DFT results

reaction MoBr4(g) + 2 H2O(g) → Mo(s) + O2(g) + 4 HBr(g); rev-vdW-DF2 (remark: this method missed its lab check, putting depositions too far uphill); electronic reaction energy 5.67 eV; reaction free energy with each gas at 1 bar (200 °C) 4.15 eV; reaction free energy with each gas at 1 bar (300 °C) 3.92 eV; reaction free energy with each gas at 1 bar (400 °C) 3.69 eV
reaction Rh(acac)(CO)2(g) + 6 HCOOH(g) → Rh(s) + 13 CO(g) + 13/2 H2(g) + 3 H2O(g), acac: acetylacetonate; r2SCAN+rVV10//rev-vdW-DF2 (remark: this method missed its lab check, putting depositions too far uphill); electronic reaction energy 15.42 eV; reaction free energy with each gas at 1 bar (200 °C) 2.88 eV; reaction free energy with each gas at 1 bar (300 °C) 0.71 eV; reaction free energy with each gas at 1 bar (400 °C) -1.47 eV
net process consuming one RuF5(g) and 5/6 (CH3)3CNH2(g) and producing 5/6 CH3CCH(g), 5/6 HCN(g) and 5 HF(g) per atom of solid Ru deposited; RPBE//rev-vdW-DF2 (remark: this method missed its lab check, putting depositions too far uphill); electronic reaction energy -0.12 eV; reaction free energy with each gas at 1 bar (200 °C) -3.70 eV; reaction free energy with each gas at 1 bar (300 °C) -4.37 eV; reaction free energy with each gas at 1 bar (400 °C) -5.05 eV